Calculated properties

[ωB97M-V//r2SCAN+rVV10 with a CCSD(T) cluster correction] diamond (110) (H-terminated apart from the reacting site), reaction H(g) + CH3* → CH4(g) (abstraction by a radical) at a surface C atom, neighbouring C capped by H, 1.07 nm² simulation cell (remark: r2SCAN+rVV10 missed its lab check on barriers): forward reaction barrier from the adsorbed state = 1.10 eV, transition-state energy relative to the separated reactants = 1.09 eV, E_a,rev (from adsorbed products) = 2.93 eV, energetic span of the reaction path, desorption included (largest rise from any state to a later one) = 1.10 eV